{"formula": "diamond cubic silicon", "sg": "Fd-3m", "case": "Cd substitutional (Cd_Si), q = -2", "xc": "DFT (r2SCAN)", "remark": "such values missed their lab check; one k-point can split like atoms by about 0.3 eV; the frozen core may make Si's shifts 10 to 20% too large", "mean Si 2p BE shift vs. defect-free bulk in the initial-state approximation (3 atoms 2.5 Å from the defect centre, lower-valued of 2 groups at this distance) [eV]": -1.31, "initial-state Si 2p core-level binding energy shift relative to the pristine crystal for an atom 2.5 Å from the defect center (higher value of 2 inequivalent site types at that distance) [eV]": -1.25, "initial-state Si 2p BE shift vs. the perfect crystal (avg. of 11 atoms, 3.9 Å from defect center) [eV]": -0.63}
{"formula": "beta-silicon nitride", "case": "pair made of Si-site P and Si-site P (P_Si–P_Si), q = -2", "xc": "DFT (r2SCAN)", "remark": "such values missed their lab check", "initial-state chemical shift of the silicon 2p binding energy for one atom 3.0 Å from the centre of the defect, referenced to the perfect lattice [eV]": -1.01, "initial-state Si 2p BE shift vs. the perfect crystal (avg. of 2 atoms, 3.1 Å from defect center) [eV]": -1.85, "initial-state chemical shift of the silicon 2p binding energy for one atom 3.3 Å from the centre of the defect, referenced to the perfect lattice [eV]": -1.55, "initial-state chemical shift of the silicon 2p binding energy for one atom 3.5 Å from the centre of the defect, referenced to the perfect lattice [eV]": -1.30, "initial-state N 1s core-level binding-energy shift relative to the perfect crystal (single atom 3.5 Å from the defect center, lower value of the 2 inequivalent sites at that distance) [eV]": -1.24, "initial-state N 1s core-level binding energy shift relative to the pristine crystal for an atom 3.5 Å from the defect center (higher value of 2 inequivalent site types at that distance) [eV]": -1.11}
{"formula": "4H-silicon carbide", "sg": "P63mc", "case": "pair made of a C vacancy and C-site F (V_C–F_C), 4H structure, net charge +3, on one carbon site having 4 silicon atoms 1.89 Å away and another having 4 between 1.88 and 1.90 Å away", "xc": "DFT (r2SCAN)", "remark": "such values missed their lab check; the frozen core may make Si's shifts 10 to 20% too large", "initial-state chemical shift of the silicon 2p binding energy for one atom 1.5 Å from the centre of the defect, referenced to the perfect lattice [eV]": 1.23, "initial-state chemical shift of the silicon 2p binding energy for one atom 2.1 Å from the centre of the defect, referenced to the perfect lattice [eV]": 2.27, "initial-state Si 2p BE shift vs. the perfect crystal (avg. of 2 atoms, 2.4 Å from defect center) [eV]": 1.69, "initial-state chemical shift of the silicon 2p binding energy for one atom 3.2 Å from the centre of the defect, referenced to the perfect lattice [eV]": 2.07, "initial-state chemical shift of the silicon 2p binding energy for one atom 3.3 Å from the centre of the defect, referenced to the perfect lattice [eV]": 2.02, "initial-state chemical shift of the silicon 2p binding energy for one atom 3.5 Å from the centre of the defect, referenced to the perfect lattice [eV]": 0.61}